Relaxed structures from a DFT study of the reaction SiCl3* → SiCl2* + Cl* (decomposition of an adsorbed fragment; the group's Cl moves to a surface Ge atom that is two bonds from its site, and its Si atom bonds to a surface Ge atom that is two bonds from its site) at the two atoms of one dimer (Ge-SiCl3 and Ge-Cl) on otherwise clean Ge(001)-2×1

They can include metastable forms and reference structures, such as a clean host or a free molecule. Learned potentials proposed many of the starting structures, and made any amorphous part.

A slab (Cl4Ge112H32Si), relaxed in r2SCAN+rVV10 with the first 64 atoms held:
149
Lattice="16.001 0 0 0 16.001 0 0 0 25" pbc="T T F"
H 2 0.829 6
H 6 0.829 6
H 10.001 0.829 6
H 14.001 0.829 6
H 2 3.171 6
H 6 3.171 6
H 10.001 3.171 6
H 14.001 3.171 6
H 2 4.829 6
H 6 4.829 6
H 10.001 4.829 6
H 14.001 4.829 6
H 2 7.171 6
H 6 7.171 6
H 10.001 7.171 6
H 14.001 7.171 6
H 2 8.83 6
H 6 8.83 6
H 10.001 8.83 6
H 14.001 8.83 6
H 2 11.172 6
H 6 11.172 6
H 10.001 11.172 6
H 14.001 11.172 6
H 2 12.83 6
H 6 12.83 6
H 10.001 12.83 6
H 14.001 12.83 6
H 2 15.172 6
H 6 15.172 6
H 10.001 15.172 6
H 14.001 15.172 6
Ge 2 2 7
Ge 6 2 7
Ge 10.001 2 7
Ge 14.001 2 7
Ge 2 6 7
Ge 6 6 7
Ge 10.001 6 7
Ge 14.001 6 7
Ge 2 10.001 7
Ge 6 10.001 7
Ge 10.001 10.001 7
Ge 14.001 10.001 7
Ge 2 14.001 7
Ge 6 14.001 7
Ge 10.001 14.001 7
Ge 14.001 14.001 7
Ge 0 2 8.414
Ge 4 2 8.414
Ge 8.001 2 8.414
Ge 12.001 2 8.414
Ge 0 6 8.414
Ge 4 6 8.414
Ge 8.001 6 8.414
Ge 12.001 6 8.414
Ge 0 10.001 8.414
Ge 4 10.001 8.414
Ge 8.001 10.001 8.414
Ge 12.001 10.001 8.414
Ge 0 14.001 8.414
Ge 4 14.001 8.414
Ge 8.001 14.001 8.414
Ge 12.001 14.001 8.414
Ge 15.941 -0.001 9.821
Ge 4.061 4.003 9.833
Ge 7.974 4.001 9.829
Ge 12.027 4.007 9.843
Ge 15.979 4.001 9.829
Ge 4.01 7.993 9.815
Ge 7.954 7.996 9.821
Ge 12.041 7.986 9.802
Ge 15.957 7.998 9.816
Ge 4.054 12.009 9.815
Ge 7.98 12.008 9.817
Ge 12.07 12.015 9.807
Ge 15.996 12.005 9.821
Ge 4.024 15.996 9.835
Ge 7.946 15.998 9.838
Ge 11.993 15.993 9.838
Ge 1.969 0.003 11.145
Ge 1.977 8.002 11.149
Ge 10.014 7.958 11.111
Ge 2.033 12.003 11.148
Ge 10.039 12.043 11.107
Ge 2.025 4.003 11.151
Ge 9.989 4.016 11.189
Ge 9.963 15.978 11.201
Ge 13.966 0 11.318
Ge 14.01 4.004 11.329
Ge 5.967 7.987 11.302
Ge 13.992 7.993 11.307
Ge 6.013 12.023 11.312
Ge 14.033 12.008 11.311
Ge 6.03 4 11.353
Ge 5.983 15.989 11.357
Ge 10.101 10.005 12.363
Ge 1.995 2.001 12.538
Ge 1.991 6.003 12.544
Ge 2.023 10.003 12.537
Ge 1.988 14.006 12.536
Ge 9.94 2.003 12.555
Ge 9.945 6.022 12.585
Ge 9.915 13.959 12.61
Ge 5.969 10 12.71
Ge 14.057 10.001 12.745
Ge 5.996 1.991 12.816
Ge 14.011 1.996 12.782
Ge 5.983 6.022 12.812
Ge 14.008 6.005 12.789
Ge 6.008 13.985 12.842
Ge 14.006 14.002 12.78
Ge 8.165 9.993 13.767
Ge 11.943 10.033 13.985
Ge 0.085 1.874 14.136
Ge 11.909 2.045 14.097
Ge 3.902 2.134 14.14
Ge 3.9 5.877 14.141
Ge 11.893 5.98 14.084
Ge 0.082 6.143 14.144
Ge 0.106 9.871 14.123
Ge 3.934 10.137 14.135
Ge 3.896 13.872 14.133
Ge 11.91 13.939 14.117
Ge 0.077 14.138 14.135
Ge 8.082 1.863 14.152
Ge 8.053 6.087 14.201
Ge 8.068 14.035 14.272
Ge 3.002 0.003 14.924
Ge 0.98 4.009 14.92
Ge 3.019 8.013 14.924
Ge 0.98 12.006 14.905
Ge 10.916 15.99 14.968
Ge 11.248 8.054 15.228
Ge 8.692 3.971 15.309
Ge 8.687 11.801 15.336
Ge 11.207 11.926 15.344
Ge 11.223 4.014 15.404
Ge 8.746 8.22 15.362
Ge 3.364 12.004 15.747
Ge 0.609 0.004 15.754
Ge 3.37 4.004 15.758
Ge 0.62 8.015 15.762
Ge 8.548 15.998 15.804
Si 8.14 10.009 16.935
Cl 12.092 8.124 17.247
Cl 6.083 9.929 17.178
Cl 7.94 3.962 17.363
Cl 8.982 10.044 18.805

A slab (Cl4Ge112H32Si), relaxed in r2SCAN+rVV10 with the first 64 atoms held:
149
Lattice="16.001 0 0 0 16.001 0 0 0 25" pbc="T T F"
H 2 0.829 6
H 6 0.829 6
H 10.001 0.829 6
H 14.001 0.829 6
H 2 3.171 6
H 6 3.171 6
H 10.001 3.171 6
H 14.001 3.171 6
H 2 4.829 6
H 6 4.829 6
H 10.001 4.829 6
H 14.001 4.829 6
H 2 7.171 6
H 6 7.171 6
H 10.001 7.171 6
H 14.001 7.171 6
H 2 8.83 6
H 6 8.83 6
H 10.001 8.83 6
H 14.001 8.83 6
H 2 11.172 6
H 6 11.172 6
H 10.001 11.172 6
H 14.001 11.172 6
H 2 12.83 6
H 6 12.83 6
H 10.001 12.83 6
H 14.001 12.83 6
H 2 15.172 6
H 6 15.172 6
H 10.001 15.172 6
H 14.001 15.172 6
Ge 2 2 7
Ge 6 2 7
Ge 10.001 2 7
Ge 14.001 2 7
Ge 2 6 7
Ge 6 6 7
Ge 10.001 6 7
Ge 14.001 6 7
Ge 2 10.001 7
Ge 6 10.001 7
Ge 10.001 10.001 7
Ge 14.001 10.001 7
Ge 2 14.001 7
Ge 6 14.001 7
Ge 10.001 14.001 7
Ge 14.001 14.001 7
Ge 0 2 8.414
Ge 4 2 8.414
Ge 8.001 2 8.414
Ge 12.001 2 8.414
Ge 0 6 8.414
Ge 4 6 8.414
Ge 8.001 6 8.414
Ge 12.001 6 8.414
Ge 0 10.001 8.414
Ge 4 10.001 8.414
Ge 8.001 10.001 8.414
Ge 12.001 10.001 8.414
Ge 0 14.001 8.414
Ge 4 14.001 8.414
Ge 8.001 14.001 8.414
Ge 12.001 14.001 8.414
Ge 4.028 0.001 9.835
Ge 7.955 0.009 9.849
Ge 12.005 0.009 9.838
Ge 4.046 3.991 9.811
Ge 7.96 3.996 9.805
Ge 12.069 3.986 9.801
Ge 15.997 3.996 9.815
Ge 4.01 8.009 9.816
Ge 7.955 8.003 9.824
Ge 12.043 8.014 9.802
Ge 15.956 8.006 9.816
Ge 4.064 11.997 9.834
Ge 7.985 12.003 9.836
Ge 12.033 11.994 9.848
Ge 15.977 12 9.834
Ge 15.946 15.998 9.821
Ge 2.028 3.999 11.149
Ge 10.022 3.975 11.078
Ge 1.975 8.004 11.15
Ge 10.016 8.076 11.112
Ge 1.973 15.992 11.146
Ge 9.983 0.015 11.215
Ge 2.028 11.998 11.15
Ge 10 11.996 11.201
Ge 6.001 3.976 11.308
Ge 14.032 3.987 11.299
Ge 5.968 8.025 11.305
Ge 13.992 8.03 11.308
Ge 14.012 11.99 11.342
Ge 13.973 15.971 11.32
Ge 6.032 11.997 11.352
Ge 5.986 15.997 11.362
Ge 10.067 6.008 12.341
Ge 1.986 1.994 12.53
Ge 2.018 6.001 12.535
Ge 1.99 10 12.547
Ge 1.994 13.998 12.545
Ge 9.897 2.081 12.596
Ge 9.968 9.989 12.604
Ge 9.957 14.007 12.595
Ge 5.946 6.003 12.698
Ge 14.08 5.999 12.712
Ge 5.986 2.007 12.828
Ge 14.033 1.985 12.754
Ge 5.999 9.986 12.825
Ge 13.965 9.996 12.821
Ge 6.007 13.993 12.827
Ge 13.976 13.989 12.81
Ge 8.135 6.011 13.765
Ge 11.967 6.028 13.947
Ge 0.083 1.848 14.137
Ge 11.945 1.909 14.107
Ge 3.883 2.121 14.132
Ge 3.923 5.869 14.135
Ge 0.104 6.128 14.125
Ge 0.068 9.857 14.137
Ge 3.904 10.129 14.142
Ge 11.86 10.131 14.15
Ge 3.908 13.857 14.145
Ge 0.074 14.11 14.131
Ge 8.074 9.973 14.211
Ge 11.903 13.763 14.177
Ge 8.09 14.053 14.176
Ge 8.041 1.919 14.251
Ge 0.974 3.988 14.901
Ge 11.045 4.005 14.894
Ge 3.015 7.997 14.924
Ge 0.978 11.982 14.924
Ge 10.878 15.849 14.934
Ge 3 15.984 14.924
Ge 11.241 7.989 15.215
Ge 8.59 4.171 15.33
Ge 8.742 7.797 15.334
Ge 8.86 12.012 15.386
Ge 3.358 3.995 15.743
Ge 0.615 7.991 15.759
Ge 3.369 11.992 15.767
Ge 0.606 15.976 15.752
Ge 8.533 15.97 15.78
Ge 11.406 11.942 15.859
Si 8.181 6.023 16.926
Cl 6.125 6.036 17.185
Cl 12.079 7.804 17.233
Cl 7.847 12.036 17.342
Cl 9.04 5.948 18.784

A slab (Cl4Ge112H32Si), relaxed in r2SCAN+rVV10 with the first 64 atoms held:
149
Lattice="16.001 0 0 0 16.001 0 0 0 25" pbc="T T F"
H 2 0.829 6
H 6 0.829 6
H 10.001 0.829 6
H 14.001 0.829 6
H 2 3.171 6
H 6 3.171 6
H 10.001 3.171 6
H 14.001 3.171 6
H 2 4.829 6
H 6 4.829 6
H 10.001 4.829 6
H 14.001 4.829 6
H 2 7.171 6
H 6 7.171 6
H 10.001 7.171 6
H 14.001 7.171 6
H 2 8.83 6
H 6 8.83 6
H 10.001 8.83 6
H 14.001 8.83 6
H 2 11.172 6
H 6 11.172 6
H 10.001 11.172 6
H 14.001 11.172 6
H 2 12.83 6
H 6 12.83 6
H 10.001 12.83 6
H 14.001 12.83 6
H 2 15.172 6
H 6 15.172 6
H 10.001 15.172 6
H 14.001 15.172 6
Ge 2 2 7
Ge 6 2 7
Ge 10.001 2 7
Ge 14.001 2 7
Ge 2 6 7
Ge 6 6 7
Ge 10.001 6 7
Ge 14.001 6 7
Ge 2 10.001 7
Ge 6 10.001 7
Ge 10.001 10.001 7
Ge 14.001 10.001 7
Ge 2 14.001 7
Ge 6 14.001 7
Ge 10.001 14.001 7
Ge 14.001 14.001 7
Ge 0 2 8.414
Ge 4 2 8.414
Ge 8.001 2 8.414
Ge 12.001 2 8.414
Ge 0 6 8.414
Ge 4 6 8.414
Ge 8.001 6 8.414
Ge 12.001 6 8.414
Ge 0 10.001 8.414
Ge 4 10.001 8.414
Ge 8.001 10.001 8.414
Ge 12.001 10.001 8.414
Ge 0 14.001 8.414
Ge 4 14.001 8.414
Ge 8.001 14.001 8.414
Ge 12.001 14.001 8.414
Ge 15.956 0.003 9.816
Ge 4.049 4.005 9.835
Ge 7.97 4 9.837
Ge 12.039 4.007 9.845
Ge 15.978 3.998 9.824
Ge 3.998 7.993 9.82
Ge 7.934 8.001 9.825
Ge 12.045 7.985 9.808
Ge 15.968 7.996 9.818
Ge 0.011 12.006 9.817
Ge 4.039 12.009 9.817
Ge 7.952 12.004 9.812
Ge 12.076 12.015 9.802
Ge 4.024 15.999 9.829
Ge 7.946 15.992 9.843
Ge 12.017 15.995 9.836
Ge 1.979 0.001 11.148
Ge 10 7.939 11.1
Ge 10.025 12.024 11.073
Ge 2.011 4.008 11.153
Ge 9.998 4.013 11.188
Ge 1.975 8 11.171
Ge 2.03 11.98 11.175
Ge 9.981 15.978 11.19
Ge 13.988 0.027 11.318
Ge 14.018 4.015 11.335
Ge 5.953 7.991 11.317
Ge 14.002 7.974 11.307
Ge 5.993 12.011 11.322
Ge 14.043 12.01 11.293
Ge 6.022 4.019 11.356
Ge 5.981 15.998 11.356
Ge 10.068 9.998 12.352
Ge 1.995 1.999 12.53
Ge 2.002 5.989 12.543
Ge 1.996 14.004 12.532
Ge 9.989 1.994 12.571
Ge 9.963 6.017 12.604
Ge 2.058 9.993 12.574
Ge 9.911 13.929 12.581
Ge 5.906 9.997 12.744
Ge 14.126 10.004 12.712
Ge 14.076 14.014 12.744
Ge 5.97 2.01 12.808
Ge 14.028 2.014 12.8
Ge 5.934 6.027 12.837
Ge 14.014 6.001 12.814
Ge 5.976 13.992 12.828
Ge 8.124 10.01 13.764
Ge 12.002 9.969 13.931
Ge 0.109 1.89 14.145
Ge 8.065 1.903 14.148
Ge 3.888 2.148 14.148
Ge 11.939 2.199 14.149
Ge 3.839 5.921 14.146
Ge 11.885 5.911 14.118
Ge 0.131 9.837 14.147
Ge 3.886 13.862 14.149
Ge 11.977 14.087 14.071
Ge 8.018 6.127 14.236
Ge 0.096 6.166 14.151
Ge 3.892 10.055 14.21
Ge 0.111 14.134 14.151
Ge 8.051 14.09 14.225
Ge 3.005 0.006 14.923
Ge 10.913 0.128 14.933
Ge 1.006 4.033 14.916
Ge 0.999 11.984 14.902
Ge 11.084 11.995 14.867
Ge 9.025 4.013 14.993
Ge 11.263 8.029 15.226
Ge 3.111 7.967 15.318
Ge 8.64 11.862 15.298
Ge 8.767 8.279 15.376
Ge 0.614 0.014 15.76
Ge 8.56 0.019 15.782
Ge 3.384 4.03 15.753
Ge 11.417 4.061 15.772
Ge 0.579 8.001 15.821
Ge 3.368 11.989 15.754
Si 8.282 10.098 16.977
Cl 12.133 8.16 17.229
Cl 3.945 7.75 17.353
Cl 6.281 10.203 17.4
Cl 9.328 10.187 18.737

A slab (Cl4Ge112H32Si), relaxed in r2SCAN+rVV10 with the first 64 atoms held:
149
Lattice="16.001 0 0 0 16.001 0 0 0 25" pbc="T T F"
H 2 0.829 6
H 6 0.829 6
H 10.001 0.829 6
H 14.001 0.829 6
H 2 3.171 6
H 6 3.171 6
H 10.001 3.171 6
H 14.001 3.171 6
H 2 4.829 6
H 6 4.829 6
H 10.001 4.829 6
H 14.001 4.829 6
H 2 7.171 6
H 6 7.171 6
H 10.001 7.171 6
H 14.001 7.171 6
H 2 8.83 6
H 6 8.83 6
H 10.001 8.83 6
H 14.001 8.83 6
H 2 11.172 6
H 6 11.172 6
H 10.001 11.172 6
H 14.001 11.172 6
H 2 12.83 6
H 6 12.83 6
H 10.001 12.83 6
H 14.001 12.83 6
H 2 15.172 6
H 6 15.172 6
H 10.001 15.172 6
H 14.001 15.172 6
Ge 2 2 7
Ge 6 2 7
Ge 10.001 2 7
Ge 14.001 2 7
Ge 2 6 7
Ge 6 6 7
Ge 10.001 6 7
Ge 14.001 6 7
Ge 2 10.001 7
Ge 6 10.001 7
Ge 10.001 10.001 7
Ge 14.001 10.001 7
Ge 2 14.001 7
Ge 6 14.001 7
Ge 10.001 14.001 7
Ge 14.001 14.001 7
Ge 0 2 8.414
Ge 4 2 8.414
Ge 8.001 2 8.414
Ge 12.001 2 8.414
Ge 0 6 8.414
Ge 4 6 8.414
Ge 8.001 6 8.414
Ge 12.001 6 8.414
Ge 0 10.001 8.414
Ge 4 10.001 8.414
Ge 8.001 10.001 8.414
Ge 12.001 10.001 8.414
Ge 0 14.001 8.414
Ge 4 14.001 8.414
Ge 8.001 14.001 8.414
Ge 12.001 14.001 8.414
Ge 4.018 0 9.828
Ge 7.941 0.001 9.826
Ge 15.941 0.002 9.822
Ge 4.048 3.994 9.811
Ge 7.995 4.002 9.827
Ge 12.05 4.012 9.844
Ge 15.989 3.999 9.822
Ge 4.007 8 9.821
Ge 7.95 7.999 9.821
Ge 12.037 8 9.824
Ge 15.944 8 9.826
Ge 4.048 12.006 9.811
Ge 7.994 12 9.823
Ge 12.054 11.992 9.839
Ge 15.993 12.004 9.817
Ge 12.019 15.998 9.825
Ge 1.97 0.005 11.145
Ge 9.977 0.002 11.139
Ge 2.03 4.003 11.149
Ge 9.985 7.979 11.142
Ge 2.03 12.001 11.148
Ge 10.014 4.006 11.196
Ge 1.97 7.998 11.157
Ge 10.017 11.986 11.185
Ge 5.976 0.008 11.336
Ge 13.978 0.012 11.326
Ge 6.016 3.959 11.288
Ge 14.035 3.991 11.325
Ge 5.977 7.996 11.307
Ge 13.982 7.994 11.345
Ge 6.02 12.036 11.289
Ge 14.041 12.018 11.319
Ge 2.001 2.003 12.539
Ge 9.979 1.981 12.542
Ge 2.006 10.003 12.542
Ge 2.002 14.003 12.533
Ge 10.001 14.005 12.544
Ge 2 5.999 12.552
Ge 10.055 6.049 12.587
Ge 10.075 9.939 12.551
Ge 5.966 5.96 12.707
Ge 5.965 10.036 12.709
Ge 6.021 1.998 12.808
Ge 13.984 2.001 12.8
Ge 14.011 5.977 12.792
Ge 14.047 10.026 12.771
Ge 6.003 14.006 12.791
Ge 14.012 14.015 12.783
Ge 8.031 5.887 14.035
Ge 8.04 10.04 14.035
Ge 0.081 1.874 14.127
Ge 8.123 1.904 14.119
Ge 3.923 2.134 14.127
Ge 11.895 2.166 14.133
Ge 3.941 5.842 14.121
Ge 11.929 5.832 14.146
Ge 0.089 6.126 14.148
Ge 0.105 9.868 14.148
Ge 3.936 10.146 14.118
Ge 11.958 10.147 14.098
Ge 3.915 13.878 14.125
Ge 11.923 13.927 14.115
Ge 0.092 14.134 14.131
Ge 8.082 14.18 14.147
Ge 3.016 0.008 14.912
Ge 10.99 0.04 14.908
Ge 0.994 3.995 14.922
Ge 3.083 7.992 14.866
Ge 0.996 12.006 14.92
Ge 9.067 12.096 14.937
Ge 8.857 3.932 15.312
Ge 8.192 7.962 15.266
Ge 11.902 8.011 15.296
Ge 0.626 0.005 15.742
Ge 0.7 7.995 15.745
Ge 3.395 12.009 15.744
Ge 11.459 12.031 15.7
Ge 8.605 0.044 15.751
Ge 3.396 3.992 15.757
Ge 11.406 3.995 15.817
Si 9.99 8.048 16.798
Cl 13.564 8.044 16.76
Cl 7.709 3.922 17.198
Cl 9.92 9.764 17.93
Cl 10.1 6.473 18.091

A slab (Cl4Ge112H32Si), relaxed in r2SCAN+rVV10 with the first 64 atoms held:
149
Lattice="16.001 0 0 0 16.001 0 0 0 25" pbc="T T F"
H 2 0.829 6
H 6 0.829 6
H 10.001 0.829 6
H 14.001 0.829 6
H 2 3.171 6
H 6 3.171 6
H 10.001 3.171 6
H 14.001 3.171 6
H 2 4.829 6
H 6 4.829 6
H 10.001 4.829 6
H 14.001 4.829 6
H 2 7.171 6
H 6 7.171 6
H 10.001 7.171 6
H 14.001 7.171 6
H 2 8.83 6
H 6 8.83 6
H 10.001 8.83 6
H 14.001 8.83 6
H 2 11.172 6
H 6 11.172 6
H 10.001 11.172 6
H 14.001 11.172 6
H 2 12.83 6
H 6 12.83 6
H 10.001 12.83 6
H 14.001 12.83 6
H 2 15.172 6
H 6 15.172 6
H 10.001 15.172 6
H 14.001 15.172 6
Ge 2 2 7
Ge 6 2 7
Ge 10.001 2 7
Ge 14.001 2 7
Ge 2 6 7
Ge 6 6 7
Ge 10.001 6 7
Ge 14.001 6 7
Ge 2 10.001 7
Ge 6 10.001 7
Ge 10.001 10.001 7
Ge 14.001 10.001 7
Ge 2 14.001 7
Ge 6 14.001 7
Ge 10.001 14.001 7
Ge 14.001 14.001 7
Ge 0 2 8.414
Ge 4 2 8.414
Ge 8.001 2 8.414
Ge 12.001 2 8.414
Ge 0 6 8.414
Ge 4 6 8.414
Ge 8.001 6 8.414
Ge 12.001 6 8.414
Ge 0 10.001 8.414
Ge 4 10.001 8.414
Ge 8.001 10.001 8.414
Ge 12.001 10.001 8.414
Ge 0 14.001 8.414
Ge 4 14.001 8.414
Ge 8.001 14.001 8.414
Ge 12.001 14.001 8.414
Ge 7.939 -0.001 9.834
Ge 15.937 0.001 9.822
Ge 4.061 4.003 9.832
Ge 7.981 3.999 9.829
Ge 12.039 4.006 9.843
Ge 15.978 4.001 9.829
Ge 4.01 7.993 9.817
Ge 7.953 7.998 9.818
Ge 12.039 7.984 9.805
Ge 15.951 7.996 9.818
Ge 4.055 12.009 9.815
Ge 7.981 12.006 9.815
Ge 12.072 12.014 9.805
Ge 15.998 12.005 9.82
Ge 4.021 15.997 9.837
Ge 11.995 15.996 9.838
Ge 1.966 0.004 11.146
Ge 2.026 4.005 11.148
Ge 1.973 8.003 11.149
Ge 10.003 7.962 11.109
Ge 2.034 12.006 11.149
Ge 10.04 12.03 11.102
Ge 10 4.014 11.187
Ge 9.952 15.974 11.188
Ge 13.965 0.009 11.324
Ge 6.034 4.003 11.347
Ge 14.017 4.005 11.339
Ge 5.972 7.99 11.305
Ge 13.989 7.982 11.316
Ge 6.016 12.023 11.31
Ge 14.036 12.007 11.309
Ge 5.983 15.988 11.359
Ge 10.114 9.999 12.376
Ge 1.995 2.004 12.535
Ge 1.99 6.004 12.542
Ge 2.023 10.005 12.536
Ge 1.986 14.008 12.539
Ge 9.988 1.994 12.559
Ge 9.977 6.022 12.586
Ge 9.925 13.961 12.581
Ge 5.974 10.003 12.714
Ge 14.065 9.999 12.741
Ge 5.993 2 12.811
Ge 13.996 2.001 12.8
Ge 5.986 6.017 12.811
Ge 13.984 5.999 12.81
Ge 6.011 13.984 12.842
Ge 14.01 14.004 12.771
Ge 8.173 10.01 13.776
Ge 11.96 9.995 13.993
Ge 0.085 1.876 14.133
Ge 3.9 2.133 14.138
Ge 3.899 5.879 14.14
Ge 11.873 5.887 14.129
Ge 0.077 6.142 14.14
Ge 0.108 9.871 14.125
Ge 3.934 10.139 14.134
Ge 3.898 13.871 14.134
Ge 11.903 13.986 14.08
Ge 0.074 14.137 14.137
Ge 8.08 1.861 14.158
Ge 11.91 2.147 14.152
Ge 8.051 6.096 14.223
Ge 8.086 14.035 14.253
Ge 3.001 0 14.922
Ge 0.978 4.01 14.92
Ge 3.018 8.016 14.923
Ge 0.978 12.007 14.91
Ge 10.951 0.048 14.96
Ge 9.035 3.97 14.99
Ge 11.287 8.005 15.236
Ge 11.2 11.945 15.263
Ge 8.79 8.234 15.351
Ge 8.693 11.81 15.357
Ge 3.364 12.004 15.75
Ge 0.61 0.007 15.752
Ge 3.369 4.005 15.753
Ge 11.423 4.024 15.77
Ge 0.621 8.012 15.76
Ge 8.584 15.986 15.796
Si 8.157 9.994 16.945
Cl 6.091 9.922 17.129
Cl 12.074 8.051 17.274
Cl 12.049 11.977 17.274
Cl 8.941 10.01 18.835

A slab (Cl4Ge112H34Si), relaxed in r2SCAN+rVV10 with the first 64 atoms held:
151
Lattice="16.001 0 0 0 16.001 0 0 0 25" pbc="T T F"
H 2 0.829 6
H 6 0.829 6
H 10.001 0.829 6
H 14.001 0.829 6
H 2 3.171 6
H 6 3.171 6
H 10.001 3.171 6
H 14.001 3.171 6
H 2 4.829 6
H 6 4.829 6
H 10.001 4.829 6
H 14.001 4.829 6
H 2 7.171 6
H 6 7.171 6
H 10.001 7.171 6
H 14.001 7.171 6
H 2 8.83 6
H 6 8.83 6
H 10.001 8.83 6
H 14.001 8.83 6
H 2 11.172 6
H 6 11.172 6
H 10.001 11.172 6
H 14.001 11.172 6
H 2 12.83 6
H 6 12.83 6
H 10.001 12.83 6
H 14.001 12.83 6
H 2 15.172 6
H 6 15.172 6
H 10.001 15.172 6
H 14.001 15.172 6
Ge 2 2 7
Ge 6 2 7
Ge 10.001 2 7
Ge 14.001 2 7
Ge 2 6 7
Ge 6 6 7
Ge 10.001 6 7
Ge 14.001 6 7
Ge 2 10.001 7
Ge 6 10.001 7
Ge 10.001 10.001 7
Ge 14.001 10.001 7
Ge 2 14.001 7
Ge 6 14.001 7
Ge 10.001 14.001 7
Ge 14.001 14.001 7
Ge 0 2 8.414
Ge 4 2 8.414
Ge 8.001 2 8.414
Ge 12.001 2 8.414
Ge 0 6 8.414
Ge 4 6 8.414
Ge 8.001 6 8.414
Ge 12.001 6 8.414
Ge 0 10.001 8.414
Ge 4 10.001 8.414
Ge 8.001 10.001 8.414
Ge 12.001 10.001 8.414
Ge 0 14.001 8.414
Ge 4 14.001 8.414
Ge 8.001 14.001 8.414
Ge 12.001 14.001 8.414
Ge 4.024 0.004 9.837
Ge 7.945 0.003 9.836
Ge 11.996 0.007 9.835
Ge 15.94 0.001 9.822
Ge 4.054 3.992 9.815
Ge 7.98 3.994 9.815
Ge 12.069 3.986 9.806
Ge 15.994 3.997 9.822
Ge 4.013 8.007 9.818
Ge 7.956 8.004 9.819
Ge 12.043 8.015 9.8
Ge 15.957 8.003 9.817
Ge 4.062 11.998 9.833
Ge 7.976 12 9.828
Ge 12.027 11.993 9.843
Ge 15.979 12.001 9.831
Ge 1.969 0 11.146
Ge 2.033 4.001 11.149
Ge 10.037 3.964 11.105
Ge 10.012 8.039 11.103
Ge 9.961 0.022 11.191
Ge 1.977 8.001 11.15
Ge 2.026 12.002 11.151
Ge 9.99 11.982 11.189
Ge 13.965 0.003 11.32
Ge 6.015 3.977 11.31
Ge 14.031 3.994 11.313
Ge 5.974 8.012 11.307
Ge 13.992 8.009 11.309
Ge 14.008 11.997 11.331
Ge 5.986 0.012 11.36
Ge 6.031 12 11.352
Ge 10.11 6.003 12.362
Ge 1.987 1.999 12.535
Ge 2.025 6.001 12.541
Ge 1.994 10.001 12.541
Ge 1.996 14.003 12.541
Ge 9.953 14.006 12.544
Ge 9.925 2.033 12.588
Ge 9.955 9.966 12.576
Ge 5.978 5.996 12.713
Ge 14.055 6.001 12.748
Ge 6.012 2.017 12.843
Ge 13.999 2 12.786
Ge 5.988 9.981 12.814
Ge 14.006 9.996 12.792
Ge 6.002 14.006 12.816
Ge 14.008 14.006 12.782
Ge 8.178 5.998 13.769
Ge 11.936 5.978 13.985
Ge 0.075 1.86 14.136
Ge 3.896 2.127 14.132
Ge 11.89 2.058 14.107
Ge 3.94 5.861 14.137
Ge 0.105 6.126 14.124
Ge 0.084 9.855 14.143
Ge 11.885 10.011 14.081
Ge 3.901 10.123 14.14
Ge 3.908 13.866 14.141
Ge 11.9 13.973 14.094
Ge 0.084 14.122 14.138
Ge 8.097 14.125 14.146
Ge 8.066 9.916 14.194
Ge 8.085 1.971 14.259
Ge 0.981 3.99 14.907
Ge 3.023 7.984 14.924
Ge 0.983 11.989 14.921
Ge 3.004 15.995 14.923
Ge 10.898 0.014 14.991
Ge 11.244 7.949 15.243
Ge 11.211 4.078 15.325
Ge 8.714 4.195 15.338
Ge 8.717 12.025 15.309
Ge 8.742 7.778 15.361
Ge 11.224 11.988 15.366
Ge 3.365 3.994 15.749
Ge 8.534 0.002 15.797
Ge 0.624 7.983 15.761
Ge 3.373 11.995 15.759
Ge 0.611 15.993 15.753
H 11.799 4.105 16.743
H 11.756 12.006 16.804
Si 8.15 5.985 16.935
Cl 6.093 6.043 17.179
Cl 12.081 7.88 17.265
Cl 8.015 12.038 17.38
Cl 8.997 5.952 18.804
